{"formula": "Ge", "case": "B_{Ge}-Bi_{Ge} pair, at the measured lattice, charge 0, atom: Ge with 3 Ge at 2.44 to 2.45 Å and 1 Bi at 2.70 Å, 2.7 Å from the defect", "xc": "r²SCAN", "net Bader charge on Ge in the ground state [e]": -0.03, "Ge Bader charge variation ΔQ with respect to the perfect lattice [e]": -0.03}